DFT results

Crystal, Space group, Case, Method, Remark, Result
CuNiO2, C2/m, "(100) surface, ending in O over CuNi", r²SCAN+U, -, surface energy per unit area 0.79 J/m^2
monoclinic HfO2, -, H-Sc pair (H_i–Sc_Hf), HSE06 hybrid DFT, -, metastable ε(-1/-2) − Ev 3.04 eV; metastable Ec − ε(-1/-2) 2.64 eV
Ga2ZnO4, "Imma, No. 74", "Li-on-Zn substitution (LiZn), under the most favorable growth conditions for the defect", r²SCAN with HSE06 band edges, further charges may be stable, defect formation energy at the valence band maximum (q = 0) 1.96 eV; defect formation energy at the valence band maximum (q = -1) 2.75 eV
Zn0.875Cu0.125WO4, P2/c, random alloy, r2SCAN meta-GGA, -, mean Zn–O NN distance 2.11 angstrom; mean Cu–O NN distance 2.08 angstrom
orthorhombic VCuLiO4, -, "(121) facet, terminated by O over half a layer of Li and 3 O, from the bulk band edges", HSE06 hybrid DFT, -, ionization potential (IP) 7.82 eV
InCaF5, "C2/c, No. 15", Ca-on-In antisite (CaIn), r²SCAN with HSE06 band edges, further charges may be stable, unpaired-electron count n_unp at a net charge of 0 1; unpaired-electron count n_unp at a net charge of -1 0.00
Gd3Ga5O12, Ia-3d, "neutral Ga vacancy, site 24d at 0.38 0 0.25, Ga-rich", r2SCAN meta-GGA, -, unrelaxed formation energy E_f 9.97 eV; ΔM_net 1 Bohr magnetons
Cd3MgO4, "P-43m, No. 215", N-on-O substitution (NO), r²SCAN with HSE06 band edges, -, ε(0/-1) − Ev 1.83 eV; Ec − ε(0/-1) 0.00 eV